{"compound": "C6H6N4S4", "space_group": "C2/c, no. 15", "method": "r2SCAN+rVV10", "effective mass mn* for electrons 2° away from the a axis [m_e]": 1.7, "b-axis electron effective mass [m_e]": 4.9, "me* at 2° from the ab-plane normal [m_e]": 24}
{"compound": "PrPd2Ge", "space_group": "Pnma, no. 62", "method": "DFT-r2SCAN", "stiffness matrix element C11 [GPa]": 151, "stiffness matrix element C12 [GPa]": 93.7, "stiffness matrix element C13 [GPa]": 92.9, "stiffness matrix element C22 [GPa]": 190, "stiffness matrix element C23 [GPa]": 86.1, "stiffness matrix element C33 [GPa]": 151}
{"compound": "TlCuUTe4", "space_group": "P2_1/m, no. 11", "method": "r2SCAN+rVV10", "density of states at the Fermi level with spin-orbit coupling [per eV per atom]": 0.21}
{"compound": "UOs2Si2", "space_group": "I4/mmm, no. 139", "method": "DFT-r2SCAN", "magnitude of the spin contribution to the uranium magnetic moment in the presence of SOC [μB]": 1.94}
{"compound": "CsZnCl3", "space_group": "C2/m, no. 12", "method": "r2SCAN+rVV10", "shortest Zn–Cl bond length [Å]": 2.21, "shortest Cs–Cl bond length [Å]": 3.47}
{"compound": "Y2Ni4GaSi3", "space_group": "P-4m2", "method": "DFT-r2SCAN", "average volume per atom [Å³/atom]": 15.0}
{"compound": "Pd3CuAg", "space_group": "P-1", "method": "DFT-r2SCAN", "N_4d(EF) of Pd in states/(eV·Pd atom)": 1.18, "N_3d(EF) of Cu in states/(eV·Cu atom)": 0.30, "N_4d(EF) of Ag in states/(eV·Ag atom)": 0.11}
{"compound": "VCr3Pd12", "space_group": "P4/mmm, no. 123", "method": "DFT-r2SCAN", "largest magnetic moment from the spin density integrated over an atomic sphere [μB]": 3.47}